{"compound": "rhombohedral AlBNP", "space_group": "R3m", "system": "+1.5% [1-100]/[0001] shear strain", "method": "PBEsol on HSE06 bands+SOC", "electron mobility at 300 K (mean over directions) [cm²/(V s)]": 558.7}
{"compound": "zinc-blende CdSe", "space_group": "F-43m", "system": "-0.5% biaxial strain in the (001) plane", "method": "PBEsol on HSE06 bands+SOC", "electron mobility at 300 K (mean over directions) [cm²/(V s)]": 759.9, "electron mobility at 300 K (in the strained plane, on average) [cm²/(V s)]": 760.4, "electron mobility at 300 K (normal to the strained plane) [cm²/(V s)]": 758.9, "hole mobility at 300 K (mean over directions) [cm²/(V s)]": 51.70, "hole mobility at 300 K (in the strained plane, on average) [cm²/(V s)]": 53.46, "hole mobility at 300 K (normal to the strained plane) [cm²/(V s)]": 48.16, "experiment": "unstrained CdSe (zincblende, F-43m): hole mobility = 10 cm²/(V s) (intrinsic); unstrained CdSe (β, F-43m): electron mobility = 500 cm²/(V s) (single crystal, 300 K, largest measured, nearly pure)"}